MACE-MPA-0 (machine-learned potential) gives CsRhS2 (R3m) a lowest optical-branch frequency at the BZ center (negative for an imaginary mode) of 60.98 1/cm.